Simulation summary

carbon diselenide (CSe2) in P4_2/mnm, pressurized to 0.5 GPa; r²SCAN+D3(BJ); V/N: 28.5 Å^3/atom
Ti2MgO4 in Fd-3m, -1.2% equibiaxial strain in (111); SOGGA; V/N: 10.5 Å^3/atom